mBEEF gives Sc6Zr3SO2 (C2/m, No. 12) a D(E) averaged from about 0.4 eV below to about 0.4 eV above EF of 0.848 states/eV per atom.

AM05 gives Sc3AsSe (P21/m, No. 11) a D(E) averaged from about 0.4 eV below to about 0.4 eV above EF of 0.771 states/eV per atom.

DFT (r2SCAN) predicts that Co2AgCu3 (P3m1) has a D(E) averaged from about 0.4 eV below to about 0.4 eV above EF of 0.462 states/eV per atom, a spin polarization P close to the Fermi level of -38.02 % and a max. atomic spin moment ms of 1.938 Bohr magnetons.

HSE06+D3(BJ) gives an iodine atom occupying a sulfur lattice site (I_S) (site 1 of 3) in TaMoS3Se (Cm, No. 8) (1 in 18) a D(E) averaged from about 0.4 eV below to about 0.4 eV above EF of 0.322 states/eV per atom.